Computed values

Nb2As in I4/mmm was studied in PET-OMat-S (machine-learned potential), where its formation energy equals -0.41 eV per atom.
Within SevenNet-0 (machine-learned potential), Zn4OTe2S in P-42m is found to have a formation energy of -0.63 eV per atom.
Within MACE-MPA-0 (machine-learned potential), BaSrHf3O8 in Cm is found to have a formation energy of -3.53 eV per atom.
Fe7Al2 in P-3m1 was studied in r²SCAN+rVV10 (remark: doubtful: it includes the strain energy of another functional's geometry), where its formation energy equals -0.17 eV per atom.